First-principles data

crystal; theory; remark; result
Lu3Si5/c-BN(001) Schottky junction; r²SCAN; -; interface energy 2.92 J/m²
LaRu2 on SiGe(001); r2SCAN with HSE06 band edges; this method failed its lab check; "electron barrier 0.57 eV; hole barrier 0.46 eV"